Relaxed structures from a DFT study of Si2H6 adsorbed on fluorinated rutile SnO2(110), with 4.7 terminal F and 4.7 bridging F per nm²

They can include metastable forms and reference structures, such as a clean host or a free molecule. Learned potentials proposed many of the starting structures, and made any amorphous part.

A slab (F24H6O84Si2Sn48), relaxed in r2SCAN+rVV10 with the first 78 atoms held:
164
Lattice="11.7086 0 0 4.0184 10.9974 0 0 0 35" pbc="T T F"
F 2.622 1.834 5.001
F 5.241 3.667 5.001
F 7.865 5.499 5.001
F 10.487 7.33 5.001
F 13.108 9.16 5.001
F 4.019 10.996 5
F 7.162 0.92 5.77
F 9.783 2.751 5.77
F 12.404 4.586 5.769
F 3.317 6.419 5.77
F 5.939 8.251 5.77
F 8.559 10.085 5.769
Sn 11.705 0.003 6.897
Sn 2.618 1.837 6.897
Sn 5.239 3.67 6.898
Sn 7.86 5.502 6.898
Sn 10.481 7.336 6.897
Sn 13.102 9.168 6.897
O 9.626 0.186 7.003
O 4.697 1.655 7.011
O 12.247 2.019 7.004
O 7.318 3.487 7.01
O 3.159 3.853 7.006
O 9.939 5.321 7.011
O 5.781 5.686 7.006
O 12.559 7.154 7.012
O 8.402 7.519 7.005
O 3.473 8.987 7.01
O 11.023 9.352 7.005
O 6.094 10.82 7.011
Sn 5.851 0.004 7.1
Sn 8.472 1.837 7.101
Sn 11.093 3.67 7.098
Sn 13.714 5.503 7.1
Sn 4.627 7.336 7.1
Sn 7.248 9.169 7.099
O 7.161 0.921 8.353
O 9.782 2.755 8.352
O 12.402 4.587 8.352
O 3.316 6.42 8.352
O 5.937 8.254 8.352
O 8.558 10.087 8.352
O 11.704 0.006 8.982
O 2.617 1.838 8.983
O 5.239 3.671 8.984
O 7.86 5.503 8.984
O 10.481 7.336 8.983
O 13.102 9.17 8.983
Sn 1.308 0.92 10.277
Sn 3.929 2.753 10.277
Sn 6.55 4.586 10.278
Sn 9.171 6.419 10.278
Sn 11.792 8.252 10.277
Sn 14.413 10.085 10.277
O 9.217 0.771 10.363
Sn 7.162 0.921 10.416
O 5.106 1.071 10.364
O 11.839 2.604 10.364
Sn 9.783 2.753 10.415
O 7.727 2.903 10.363
O 2.751 4.437 10.364
Sn 12.404 4.586 10.414
O 10.348 4.736 10.364
O 5.373 6.27 10.362
Sn 3.317 6.42 10.415
O 12.969 6.569 10.362
O 7.994 8.103 10.363
Sn 5.938 8.252 10.415
O 3.882 8.402 10.363
O 10.614 9.936 10.362
Sn 8.559 10.085 10.415
O 6.503 10.235 10.362
O 11.706 0.004 11.594
O 2.618 1.837 11.595
O 5.239 3.671 11.595
O 7.86 5.504 11.595
O 10.482 7.336 11.595
O 13.102 9.169 11.594
O 7.161 0.922 12.455
O 9.782 2.755 12.454
O 12.402 4.588 12.454
O 3.316 6.422 12.453
O 5.938 8.255 12.454
O 8.558 10.087 12.454
Sn 11.705 0.005 13.631
Sn 2.618 1.839 13.632
Sn 5.239 3.671 13.635
Sn 7.859 5.504 13.633
Sn 10.481 7.337 13.631
Sn 13.102 9.17 13.631
O 9.649 0.154 13.685
O 4.674 1.689 13.689
O 12.27 1.987 13.685
O 7.294 3.521 13.688
O 3.183 3.821 13.683
O 9.916 5.354 13.69
O 5.804 5.653 13.684
O 12.537 7.187 13.687
O 8.425 7.486 13.686
O 3.45 9.02 13.687
O 11.047 9.319 13.685
O 6.071 10.853 13.69
Sn 5.851 0.005 13.772
Sn 8.472 1.838 13.772
Sn 11.093 3.67 13.772
Sn 13.714 5.503 13.768
Sn 4.627 7.337 13.769
Sn 7.248 9.169 13.772
O 7.162 0.92 15.068
O 9.784 2.752 15.067
O 12.408 4.585 15.066
O 3.318 6.417 15.064
O 5.938 8.249 15.066
O 8.56 10.083 15.067
O 11.701 0.006 15.695
O 2.616 1.846 15.696
O 5.234 3.678 15.7
O 7.854 5.508 15.697
O 10.481 7.341 15.695
O 13.101 9.172 15.696
Sn 1.306 0.921 16.943
Sn 9.172 6.421 16.943
Sn 11.791 8.256 16.948
Sn 14.411 10.088 16.948
O 9.239 0.74 17.05
O 5.08 1.103 17.041
Sn 3.926 2.755 16.954
O 7.705 2.938 17.041
Sn 6.55 4.589 16.955
O 10.326 4.77 17.037
O 12.946 6.604 17.041
O 3.857 8.436 17.041
O 10.637 9.905 17.05
O 6.479 10.268 17.037
O 11.862 2.573 17.05
O 2.775 4.41 17.061
O 5.39 6.239 17.06
Sn 3.313 6.424 17.145
O 8.015 8.071 17.05
Sn 7.159 0.925 17.153
Sn 9.782 2.756 17.152
Sn 12.402 4.588 17.15
Sn 5.937 8.255 17.151
Sn 8.557 10.087 17.152
F 11.705 0.002 18.277
F 2.614 1.824 18.276
F 5.253 3.65 18.276
F 7.875 5.503 18.277
F 10.484 7.336 18.277
F 13.104 9.168 18.28
F 7.155 0.931 19.052
F 9.782 2.763 19.051
F 12.392 4.608 19.051
F 3.291 6.457 19.053
F 5.924 8.272 19.051
F 8.552 10.089 19.051
H 3.239 3.653 20.058
H 5.941 5.54 20.052
Si 5.236 5.734 21.347
Si 3.302 4.386 21.35
H 2.086 5.213 21.511
H 4.88 7.161 21.511
H 3.363 3.377 22.439
H 6.164 5.329 22.433
